compound & symmetry & functional & remark & energy relative to the composition-weighted average of MgGeO$_3$ and ZnGeO$_3$ in their C2/c forms [meV/atom] \\
\hline
monoclinic Mg$_3$ZnGe$_4$O$_{12}$ & C2, No. 5 & r2SCAN & doubtful: it includes the strain energy of another functional's geometry & 0.790 \\
monoclinic MgZn$_3$Ge$_4$O$_{12}$ & C2, No. 5 & LDA & doubtful: it includes the strain energy of another functional's geometry & -0.986 \\